First-principles data

first-order saddle point on the gas-phase protolysis pathway from Sn(CH₃)₃(OH) + H₂O to Sn(CH₃)₂(OH)₂ + CH₄, singlet path; ωB97X-D3(BJ); H···C separation in the nascent bond: 1.48 Å; Mayer bond order of the incipient H···C bond: 0.41
reactant complex of the gas-phase protolysis Ir(EtCp)(CO)2 + HCl → IrCl(CO)2 + EtCpH, singlet; EtCpH: 1-ethylcyclopentadiene; ωB97X-D3(BJ); H–C separation for the bond created by the reaction: 2.97 Å; H–C Mayer BO (bond made in the reaction): 0.00
reactant complex of the gas-phase protolysis Rh(EtCp)(cod) + HCOOH → Rh(HCOO)(cod) + EtCpH, singlet; EtCpH: 1-ethylcyclopentadiene, cod: 1,5-cyclooctadiene; ωB97X-D3(BJ); H–C separation for the bond created by the reaction: 2.60 Å; H–C Mayer BO (bond made in the reaction): 0.03
the transition state of the gas-phase protolysis Si(CH3)3(N(CH3)2) + PH3 → CH3N(CH3)Si(CH3)2PH2 + CH4, singlet path; ωB97X-D3(BJ); H···C separation in the nascent bond: 1.30 Å; Mayer bond order of the incipient H···C bond: 0.47
the reactant complex of the gas-phase protolysis Ga(CH3)(OH)2 + H2O → Ga(OH)3 + CH4, singlet; ωB97X-D3(BJ); H–C separation for the bond created by the reaction: 3.20 Å; H–C Mayer BO (bond made in the reaction): 0.00